Calculated properties

Calculations on Gd<sub>Si</sub> in 4H-SiC [P6<sub>3</sub>mc, hexagonal] (defects of charge -1 on quasi-cubic Si sites of the 4H lattice, mean over crystal directions, ignoring scattering by free carriers) with PBEsol (partly with r2SCAN force constants) + T-matrix and Boltzmann transport (remark: the same calculation in r2SCAN missed its lab check on dopants that give free carriers; the defect's scattering is probably a little low; from a small supercell, whose images affect the defect strongly) yield a phonon thermal conductivity at 300 K and a defect density of 1 × 10¹⁷ cm⁻³ of 421 W m-1 K-1, a phonon thermal conductivity at 300 K and a defect density of 1 × 10¹⁸ cm⁻³ of 394 W m-1 K-1, a κ<sub>L</sub> at 300 K with 1 × 10¹⁹ defects/cm³ of 289 W m-1 K-1 and a phononic thermal conductivity at 300 K with 1 × 10²⁰ defects per cubic centimeter of 125 W m-1 K-1.